- cubic ScAl in Pm-3m, germanium-on-aluminum substitution (GeAl), chemical potentials bounded by the elemental phases or spontaneous vacancy formation, competing compounds not considered: r²SCAN (remark: not checked against measurements) solution energy (Sc-rich, Ge from bulk Ge) -1.06 eV, solution energy (Al-rich, Ge from bulk Ge) -0.07 eV
- product complex of the gas-phase ligand exchange VOCl3 + Al(N(CH3)2)3 → VO(N(CH3)2)Cl2 + Al(N(CH3)2)2Cl, spin singlet: PBE0-D3(BJ)//ωB97X-D3(BJ) (remark: not checked against measurements) enthalpy at 298 K relative to the separated reactants -221.6 kJ/mol
- 4H-silicon carbide, nitrogen–vacancy complex (NC–VC), hexagonal and quasi-cubic C sites, net spin 0 μB at charge +1 and 1 μB at charge 0, metastable configuration at charge +1: DD-r2SCAN (remark: such values missed their lab check) relaxation energy (charge +1, from the geometry of charge 0) 0.56 eV, Huang Rhys factor (charge +1, from the geometry of charge 0) 13, effective phonon energy (charge +1, along the +1/0 configuration coordinate) 38 meV, relaxation energy (charge 0, from the geometry of charge +1) 0.60 eV, Huang Rhys factor (charge 0, from the geometry of charge +1) 13, effective phonon energy (charge 0, along the +1/0 configuration coordinate) 42 meV
- zinc telluride, phosphorus-on-tellurium substitution (PTe), charge -1, Td symmetry, atom: the defect's P, with 4 Zn as neighbours: r²SCAN on-site force constant (stiffest axis, with all other atoms held) 11.0 eV/Å², on-site force constant (middle axis, with all other atoms held) 11.0 eV/Å², on-site force constant (softest axis, with all other atoms held) 11.0 eV/Å²
- gaseous InH2Cl, name: chlorodihydridoindium: G0W0@ωB97X-D3(BJ)//ωB97X-D3(BJ) (remark: not checked against measurements) binding energy of occupied level 2 (counted from the highest, with levels of like energy grouped) 11.4 eV, binding energy of occupied level 3 (counted from the highest, with levels of like energy grouped) 11.7 eV, binding energy of occupied level 4 (counted from the highest, with levels of like energy grouped) 12.1 eV, binding energy of occupied level 5 (counted from the highest, with levels of like energy grouped) 15.1 eV, binding energy of occupied level 6 (counted from the highest, with levels of like energy grouped) 23.8 eV, binding energy of occupied level 7 (counted from the highest, with levels of like energy grouped) 25.5 eV
- m-zirconium oxide, indium-on-zirconium substitution (InZr), charge 0, spin 1/2, about C1 symmetry, nucleus: O with 3 Zr at 2.18 to 2.30 Å and 1 In at 2.20 Å, 2.63 Å from the atom with the most spin: PBEsol on HSE06 geometries (remark: a lower, rearranged state exists) isotropic ¹⁷O hyperfine coupling a -0.22 MHz, axial ¹⁷O hyperfine coupling b (A∥ = a + 2b) -4.21 MHz, quadrupole coupling eQVzz/h of ¹⁷O -1.40 MHz, net spin on the atom (in its Voronoi cell) 0.025 electrons
- MgF2(110) surface, ligand transfer F* + SiCl2(CH3)2 → Cl* + SiFCl(CH3)2, which hands Cl to a top Mg atom (originally bonded to 5 F), A = 1.58 nm² per surface cell: r2SCAN+rVV10 (remark: not checked against measurements; the ligand ends on another atom) reaction energy (from the most strongly bound state found to the separated products) 1.40 eV
- Ru(CO)5(a) → Ru(CO)4(a) + CO(a) on hydrogen-precovered ruthenium (0001) at 10.1 H nm⁻², lateral cell area: 1.59 nm²: harmonic transition-state theory on rev-vdW-DF2 (remark: this method missed its lab check on clean surfaces' barriers; the search may have missed a lower arrangement of the layer; may be too fast, as any rise to the separated fragments isn't counted) log10 of the reaction probability per collision from the gas (300 °C, if the layer doesn't block it) 0.0
- clean platinum (111) surface, ordered monolayer of the carboxylic acid C5H10O2 (R-COOH → RCOO* + ½ H2, R = butyl), 4.28 molecules/nm², 2 per cell: rev-vdW-DF2 (remark: not checked against measurements) reaction energy per molecule (from the uncoated surface and the gas, negative if favourable) -0.64 eV, reaction energy per area (from the uncoated surface and the gas, negative if favourable) -2.7 eV/nm², work function of the uncoated surface 5.99 eV
- clean rhodium (111) surface, ordered monolayer of the phosphonic acid C11H26NO3P (R-PO(OH)2 → RPO3H* + ½ H2, R = 11-aminoundecyl), 3.22 molecules/nm², 1 per cell: BEEF-vdW on rev-vdW-DF2 geometries (remark: not checked against measurements) reaction energy per molecule (from the uncoated surface and the gas, negative if favourable) -1.84 eV, work function of the uncoated surface 5.37 eV
- gas-phase dissociative ionization e⁻ + V(NMe2) → V + NMe2⁺ (rearranged) + 2 e⁻: ωB97M-V//ωB97X-D3(BJ) (remark: not checked against measurements; a ground state's spin is unsure) thermochemical threshold energy at 0 K 8.54 eV
- a single Au adatom on β-Si3N4(10-10) with 4.5 NH2 and 4.5 NH per nm², unreacted with the surface: rev-vdW-DF2 (remark: the same calculation in r2SCAN+rVV10 missed its lab check; may include a change of the surface itself) binding energy against the free atom (positive if bound) 1.16 eV